{"formula": "a-SiC19 (mass density 3.450 g cm⁻³)", "xc": "r2SCAN+rVV10", "remark": "a learned potential made the glass; the glass is under strong stress", "Cahill minimum lattice thermal conductivity at 300 K [W m-1 K-1]": 1.8, "high-temperature amorphous limit of thermal conductivity (Cahill–Pohl) [W m-1 K-1]": 6.1, "longitudinal acoustic velocity [km/s]": 16.1, "transverse acoustic velocity [km/s]": 10.3}
{"formula": "a-Si36.9Sr3.6O23.8N35.7", "xc": "r2SCAN+rVV10", "remark": "a learned potential made the glass", "Cahill minimum lattice thermal conductivity at 300 K [W m-1 K-1]": 1.3, "high-temperature amorphous limit of thermal conductivity (Cahill–Pohl) [W m-1 K-1]": 1.7, "longitudinal acoustic velocity [km/s]": 7.78, "transverse acoustic velocity [km/s]": 4.46}